crystal & system & functional & remark & result \\
\hline
second intermediate in the aqueous cleavage of the Si-O bond of Si(CH=CH2)(OH)2-OSiH3 (a cluster model of a low-k film or a silane's monolayer) by H3PO4 & 3 further explicit waters, etchant at 1 mol/L, associative path; at this point: adduct & ωB97M-V/SMD//B3LYP-D4 & - & Si-O Wiberg bond order (bond to the leaving group) 0.32; intrinsic atomic orbital charge on the central Si 1.76 e; intrinsic atomic orbital charge on the leaving O -0.84 e \\
amorphous 3:2:1 indium-gallium-zinc oxide & In atom (bonded to 6 O at 2.08 to 2.45 Å), quenched structure 1, no defects & LAK on r²SCAN geometries & such values missed their lab check, which had only other elements; a learned potential made the glass & quadrupole coupling C_Q of ¹¹⁵In 118 MHz \\
InCl$_{3}$ adsorbed on bare TiSi$_{2}$(001), Strukturbericht type C54 & not dissociated, surface concentration 0.64E14 cm-2 & r²SCAN+rVV10 & partly dissociated, with a bond stretched by over 18%; the thin slab distorts; the surface is metastable, as it has a lower form; at best metastable, as a reacted form is lower in r2SCAN+rVV10 & shortest bond from adsorbate In to surface Ti 3.30 Å; shortest bond from adsorbate In to surface Si 2.72 Å; shortest bond from adsorbate Cl to surface Ti 2.34 Å; largest change in In-Cl bond length on adsorption 0.596 Å \\
gas-phase reaction Ta(NtBu)(OtBu)3 → Ta(NtBu)(OH)(OtBu)2 + Me2C=CH2 & - & transition-state theory on ωB97M-V//PBE0-D3(BJ) & not checked against measurements & log10 of the high-pressure rate constant in s⁻¹ (200 °C) -12.1; log10 of the high-pressure rate constant in s⁻¹ (300 °C) -7.5; log10 of the high-pressure rate constant in s⁻¹ (400 °C) -4.2 \\